First-principles data

At the r2SCAN meta-GGA level, V substituting for Cd in rock-salt CdS (Fm-3m) (3.7% V) shows a M_tot per cell of 2.99 μB and a largest on-site spin moment of 2.521 μB.